compound  space group  system  method  remark  result
AlF adsorbed on the (100) facet of NiAl with Al as the terminating layer  -  -  r2SCAN+rVV10//rev-vdW-DF2  the same calculation in rev-vdW-DF2 missed its lab check  E$_{ad}$ (negative = bound) -2.88 eV; formation energy with Al(s), HF(g) and H$_{2}$(g) as reference states -2.42 eV
adsorbate-free Rh(111)  -  band of the symmetric C-H stretch of CH3 bonded to Al (one mode per cell) at the reacting site after the step AlMe3 → AlMe2* + Me*, cell area 1.0 nm²  PBEsol  not checked against measurements; the product may have lower forms  out-of-plane IR intensity per cell 2.7 km/mol
ligand-exchange pathway from SiF$_{4}$ + SiH(CH$_{3}$)$_{3}$ to SiHF$_{3}$ + SiF(CH$_{3}$)$_{3}$ in the gas phase  -  -  ωB97X-D3(BJ)  -  entropy of activation at 298 K and 1 bar (singlet pathway, from separated reactants) -153.4 J/(mol K); ZPE correction to the singlet barrier height measured from the isolated reactants 4.0 kJ/mol
aluminum nitride  -  Zr substituting for Al (ZrAl), charge -1, spin 1, about C3v symmetry, nucleus: N with 3 Al at 1.85 Å and 1 Zr at 2.34 Å, 2.34 Å from the atom with the most spin  DD-PBE0 on HSE06 geometries  -  isotropic ¹⁴N hfcc -2.09 MHz; axial part b of the ¹⁴N hyperfine interaction (A∥ = a$_{iso}$ + 2b) -0.53 MHz; ¹⁴N quadrupole coupling constant e²qQ/h -0.07 MHz; net unpaired spin inside the atomic Voronoi polyhedron 0.066 electrons
T-phase (P42/nmc) HfO$_{2}$ (001) film with 6 layers of metal ions and vacuum on both sides  -  3.6 × 3.6 × 5.2 Å cell setting, each surface with 1 × (2 N in place of 3 O) per 25 Å² cell  r2SCAN on r2SCAN+rVV10 geometries  not checked against measurements; the film left that phase as it relaxed, and what it became depends on the search; the bare film is only metastable  substitution energy relative to the bare film per 3 O replaced with 2 N, with NH$_{3}$ as reactant and H$_{2}$O as product (negative if favourable) 5.186 eV
the reactant complex of the gas-phase insertion MoCp2Cl2 + SiF2 → Mo(SiClF2)Cp2Cl  -  singlet  PBE0-D3(BJ)//ωB97X-D3(BJ)  not checked against measurements  298 K enthalpy referenced to the isolated reactants -74.6 kJ/mol
short-circuited Ru(0001)/wurtzite Al$_{0.67}$Sc$_{0.33}$N(0001)/Ru(0001) capacitor  -  8 cation planes thick, ordered alloy with zigzag chains of the rarer cation, hcp Ru strained to fit the film, abrupt single-domain model, with 1/3 N added for each outermost cation at its top interface, polarized away from the top interface, at the interface that the polarization points toward  r2SCAN+rVV10  not checked against measurements  interlayer spacing between the last cation layer of the film and the first electrode layer 2.54 Å; out-of-plane buckling of the electrode's atomic layer adjacent to the film 0.20 Å; σ$_{Bader}$ (electrode half next to the interface) -4.14 e/nm²; average Bader charge of the film's outermost N atoms -2.20 e; maximum height of the film's N atoms above its outermost cation plane -0.41 Å
gas-phase dissociation Sb(NEtMe)2(OH) → Sb(NEtMe)2 + OH  -  -  B2GP-PLYP-D3(BJ)//ωB97X-D3(BJ)  not checked against measurements  bond dissociation energy D_0 3.65 eV
amorphous indium zinc oxide with an atomic In:Zn ratio of 1:5  -  H atom (neighbours Zn at 1.74 Å (which has 3 O), In at 2.00 Å (5 O); nearest O at 2.67 and 2.87 Å) at an O vacancy holding one H (charge +1; as H on metal; the missing O was bonded to 2 In and 1 Zn; nearest metals Zn at 2.0 Å, In at 2.1 Å, In at 2.5 Å, Zn at 2.8 Å and Zn at 3.2 Å)  LAK on r2SCAN geometries  such values missed their lab check, which had only other elements; a learned potential made the glass  nuclear quadrupole coupling constant C_Q of ²H 0.056 MHz; electric field gradient asymmetry parameter 0.17
AlOs  Pm$\bar{3}$m, no. 221  Au substituting for Al (AuAl), rich limits from the elemental reference phases or the onset of spontaneous vacancy formation, neglecting secondary compound phases  r2SCAN  not checked against measurements  defect formation energy of dissolved Au, Os-rich chemical potentials, bulk Au reference 2.23 eV; defect formation energy of dissolved Au, Al-rich chemical potentials, bulk Au reference 3.11 eV
LaAlO$_{3}$ in the amorphous state  -  one Ar atom, at one cell's bottleneck, in a ring of 5 Al and 5 O atoms, centred 1.63 Å from the nearest atom of the undisturbed glass, closest contact Ar to O 2.51 Å  transition-state theory on r2SCAN+rVV10  not checked against measurements; a learned potential made the glass; bonds of the glass change; one of the path's saddles is unconfirmed, so the barrier may be too low; uncertain by an order of magnitude or more; a real film may be far more permeable  base-10 logarithm of the gas permeability of that cell in mol/(m·s·Pa) at 25 °C in the dilute limit -70.4; base-10 logarithm of the gas permeability of that cell in mol/(m·s·Pa) at 200 °C in the dilute limit -49.7; base-10 logarithm of the gas permeability of that cell in mol/(m·s·Pa) at 400 °C in the dilute limit -39.2
dissociation of adsorbed HCOOH to adsorbed HCO and OH on the Ir(211) surface with CH$_{2}$CHCH$_{2}$ preadsorbed at a coverage of 1.8 nm⁻²  -  surface cell area 1.09 nm²  r2SCAN+rVV10//rev-vdW-DF2  the same calculation in rev-vdW-DF2 missed its lab check on clean surfaces' barriers; any barrier to entering the layer is left out  saddle-point energy with respect to the gaseous reactant -0.80 eV